Simulation summary

DFT (r2SCAN) predicts that RbNi4Sb12 (Im-3) has a density of 7.36 g/cm^3, an E_hull (compound itself excluded from the hull) of 37 meV per atom, a cohesive energy (E_coh) of 3.09 eV atom⁻¹ and a DOS(EF) of 0.65 per eV per atom.
r²SCAN+rVV10 gives Pb5Bi2S8 (Cmcm) a density of 7.26 g/cm^3, an E_hull (compound itself excluded from the hull) of 14 meV per atom and a cohesive energy (E_coh) of 3.58 eV atom⁻¹.
vdW-DF-cx gives ErAsTe (Pnma) a density of 8.55 g/cm^3 and an E_hull (compound itself excluded from the hull) of -99 meV per atom.
DFT (r2SCAN) predicts that Sr3TeO4Br2 (Amm2) has a density of 4.75 g/cm^3, an E_hull (compound itself excluded from the hull) of -3 meV per atom and a cohesive energy (E_coh) of 4.62 eV atom⁻¹.
DFT (r2SCAN) gives KLiF2 (P4/nmm) a density of 2.66 g/cm^3, an E_hull (compound itself excluded from the hull) of 7 meV per atom and a cohesive energy (E_coh) of 4.09 eV atom⁻¹.
DFT (r2SCAN) predicts that PuSb3 (C2/m) has a density of 9.30 g/cm^3, a cohesive energy (E_coh) of 3.16 eV atom⁻¹ and a DOS(EF) of 0.88 per eV per atom.
DFT (r2SCAN) gives K2C3O3N3H (Cmcm) a density of 2.30 g/cm^3, an E_hull (compound itself excluded from the hull) of -22 meV per atom and a cohesive energy (E_coh) of 5.17 eV atom⁻¹.
DFT (r2SCAN) gives NaScHfO4 (Pmc21) a density of 6.11 g/cm^3, an E_hull (compound itself excluded from the hull) of 10 meV per atom and a cohesive energy (E_coh) of 6.66 eV atom⁻¹.
DFT (r2SCAN) gives V4Mo3Al (R3m) a density of 7.50 g/cm^3, an E_hull (compound itself excluded from the hull) of 73 meV per atom, a cohesive energy (E_coh) of 5.03 eV atom⁻¹ and a DOS(EF) of 0.79 per eV per atom.
DFT (r2SCAN) gives RaAlSi5O2N7 (P1) a density of 4.42 g/cm^3, an E_hull (compound itself excluded from the hull) of -10 meV per atom and a cohesive energy (E_coh) of 6.00 eV atom⁻¹.
DFT (r2SCAN) gives SrZn2N2 (P-3m1) a density of 6.10 g/cm^3, an E_hull (compound itself excluded from the hull) of -5 meV per atom and a cohesive energy (E_coh) of 3.29 eV atom⁻¹.
DFT (r2SCAN) gives ZrTaSb (I4/mmm) a density of 10.35 g/cm^3, an E_hull (compound itself excluded from the hull) of 16 meV per atom, a cohesive energy (E_coh) of 5.91 eV atom⁻¹ and a DOS(EF) of 0.46 per eV per atom.
DFT (r2SCAN) gives W2B (I4/mcm) a density of 17.09 g/cm^3, an E_hull (compound itself excluded from the hull) of -13 meV per atom, a cohesive energy (E_coh) of 7.64 eV atom⁻¹ and a DOS(EF) of 0.54 per eV per atom. Experiment gives W2B (I4/mcm) a density of 17.09 g/cm³.
DFT (r2SCAN) predicts that TiWP2 (P-6m2) has a density of 8.24 g/cm^3, a cohesive energy (E_coh) of 5.72 eV atom⁻¹ and a DOS(EF) of 0.146 per eV per atom.
DFT (r2SCAN) gives Li2Cu2ZrSe4 (C2/m) a density of 5.20 g/cm^3, an E_hull (compound itself excluded from the hull) of 23 meV per atom and a cohesive energy (E_coh) of 4.03 eV atom⁻¹.
r²SCAN+rVV10 gives Ga4SbAs3 (P-43m) a density of 5.42 g/cm^3, an E_hull (compound itself excluded from the hull) of 29 meV per atom and a cohesive energy (E_coh) of 3.37 eV atom⁻¹.
DFT (r2SCAN) predicts that CaPd3Si2 (C2/m) has a density of 6.85 g/cm^3, an E_hull (compound itself excluded from the hull) of 25 meV per atom, a cohesive energy (E_coh) of 4.74 eV atom⁻¹ and a DOS(EF) of 0.40 per eV per atom.
DFT (r2SCAN) gives Ti3Ni4As4 (Immm) a density of 7.40 g/cm^3, an E_hull (compound itself excluded from the hull) of 88 meV per atom, a cohesive energy (E_coh) of 4.69 eV atom⁻¹ and a DOS(EF) of 0.59 per eV per atom.
DFT (r2SCAN) gives Sr4Ni3O9 (P321) a density of 5.57 g/cm^3, an E_hull (compound itself excluded from the hull) of 2 meV per atom and a cohesive energy (E_coh) of 5.05 eV atom⁻¹.
r²SCAN+rVV10 gives CaSnF6 (R-3) a density of 3.78 g/cm^3, an E_hull (compound itself excluded from the hull) of -71 meV per atom and a cohesive energy (E_coh) of 4.73 eV atom⁻¹.
r²SCAN+rVV10 gives CaGeTe2 (Pm) a density of 5.01 g/cm^3, an E_hull (compound itself excluded from the hull) of 47 meV per atom and a cohesive energy (E_coh) of 3.77 eV atom⁻¹.
r²SCAN+rVV10 gives RbAsO2 (Pbcm) a density of 4.20 g/cm^3, an E_hull (compound itself excluded from the hull) of -37 meV per atom and a cohesive energy (E_coh) of 4.08 eV atom⁻¹.
DFT (r2SCAN) predicts that YTh3As4 (Pm-3m) has a density of 8.44 g/cm^3, an E_hull (compound itself excluded from the hull) of 7 meV per atom, a cohesive energy (E_coh) of 5.83 eV atom⁻¹ and a DOS(EF) of 0.49 per eV per atom.
DFT (r2SCAN) predicts that NbP (P-6m2) has a density of 6.42 g/cm^3, an E_hull (compound itself excluded from the hull) of 11 meV per atom, a cohesive energy (E_coh) of 6.01 eV atom⁻¹ and a DOS(EF) of 0.19 per eV per atom. In the lab, NbP (β, I41md) shows a density of 6.54 g/cm³ (X-ray).
DFT (r2SCAN) gives Mg2WO5 (Cmcm) a density of 5.42 g/cm^3, an E_hull (compound itself excluded from the hull) of 74 meV per atom and a cohesive energy (E_coh) of 5.86 eV atom⁻¹. Measurements on Mg2WO5 (monoclinic) find a density of 5.6 g/cm³.
r²SCAN+rVV10 gives kurnakovite (MgB3O3(OH)5·5H2O) a density of 1.94 g/cm^3, an E_hull (compound itself excluded from the hull) of -3 meV per atom and a cohesive energy (E_coh) of 4.49 eV atom⁻¹. In the lab, it shows a density of 1.86 g/cm³ (kurnakovite).
DFT (r2SCAN) predicts that CsTe2S4 (P21/c) has a density of 3.32 g/cm^3, an E_hull (compound itself excluded from the hull) of 92 meV per atom and a cohesive energy (E_coh) of 2.73 eV atom⁻¹.
r²SCAN+U predicts that Li2MnSi2O6 (Fdd2) has a density of 2.90 g/cm^3 and an E_hull (compound itself excluded from the hull) of 14 meV per atom.
DFT (r2SCAN) gives AlNbO4 (C2/m) a density of 4.94 g/cm^3, an E_hull (compound itself excluded from the hull) of 67 meV per atom and a cohesive energy (E_coh) of 6.59 eV atom⁻¹.
DFT (r2SCAN) gives Sr4Nb4O11 (P4/mmm) a density of 5.71 g/cm^3, an E_hull (compound itself excluded from the hull) of 97 meV per atom, a cohesive energy (E_coh) of 6.29 eV atom⁻¹ and a DOS(EF) of 0.23 per eV per atom.
r²SCAN+rVV10 gives rock-salt CaTe (Fm-3m) a density of 4.36 g/cm^3, an E_hull (compound itself excluded from the hull) of -998 meV per atom and a cohesive energy (E_coh) of 4.29 eV atom⁻¹. As measured, it has a density of 4.33 g/cm³ (B1) and a cohesive energy of 662 kJ/mol (heats of formation).
DFT (r2SCAN) predicts that Zr5N4 (I4/m) has a density of 7.02 g/cm^3, an E_hull (compound itself excluded from the hull) of 5 meV per atom, a cohesive energy (E_coh) of 7.04 eV atom⁻¹ and a DOS(EF) of 0.51 per eV per atom.